First-principles data

* ZnCdK₂As₂ (P6̄m2, hexagonal): PBEsol formation energy -0.39 eV per atom
* Hg10SSe8Te (Cm): PBE (remark: doubtful: it includes the strain energy of another functional's geometry) formation energy -0.16 eV per atom